PBEsol gives the surface step with line direction [001] on the (110) plane of MoSi2 (C11b structure, unreconstructed, one layer high, from the vicinal (310) surface with terraces 4.5 Å wide, mean over the Si atoms with 6 neighbours within 3.13 Å) an atomic shift from the bulk-truncated position perpendicular to the vicinal plane (positive toward the vacuum) of -0.04 Å and an average change from bulk in the lengths of bonds to neighboring atoms of -0.7 %.
r²SCAN gives the TaC (111) surface in Fm-3m (relaxed 1×1 slab with C and Ta terminations, thickness 15.5 Å, interlayer spacing at the cut 1.29 Å, C-terminated side, Ta at a depth of 0.94 Å from the outermost atom) a vertical shift from the bulk lattice site (positive towards the vacuum) of 0.15 Å, a lateral displacement relative to the bulk-terminated position of 0.00 Å, a partial charge from Bader analysis of 2.02 e and a minimum Ta-C distance of 2.051 Å.